{"formula": "In2Ga2Al3Sb7", "sg": "#44", "case": "neutral Ga antisite on the In site, vs. pure elements, 28 atoms/cell", "xc": "GGA-PBEsol", "E_f [eV]": -0.09}
{"formula": "Nb2Co3Cu", "sg": "#40", "case": "(0 1 0) surface, film thickness 8.2 Å", "xc": "GGA-PBEsol", "γ_surf [J m⁻²]": 2.68}